DFT results

ScGe3Te6 (space group P21/m)
functional: r2SCAN+rVV10
scandium 3d density of states at the Fermi energy per eV per scandium atom: 0.10
germanium 4s density of states at the Fermi energy per eV per germanium atom: 0.053
germanium 4p density of states at the Fermi energy per eV per germanium atom: 0.043
tellurium 5s density of states at the Fermi energy per eV per tellurium atom: 0.004
tellurium 5p density of states at the Fermi energy per eV per tellurium atom: 0.18

Cr2GeV (space group P4_2/mmc, no. 131)
functional: DFT-r2SCAN
net magnetic moment μ: 0.00 μ_B/atom

CuGeRh (space group P4/nmm, no. 129)
functional: DFT-r2SCAN
interband ε2 averaged over 800–2500 nm: 22

CaPd5Si2Y (space group P4/mmm, no. 123)
functional: DFT-r2SCAN
remark: metallic, and in good metals electrons carry most of the heat
bulk-to-shear modulus ratio: 2.64
compressional wave velocity: 4.84 km s⁻¹
S-wave velocity VS: 2.43 km s⁻¹
Debye-averaged speed of sound: 2.72 km s⁻¹
Debye temperature θD: 315 K
minimum lattice thermal conductivity κ_min: 0.81 W/mK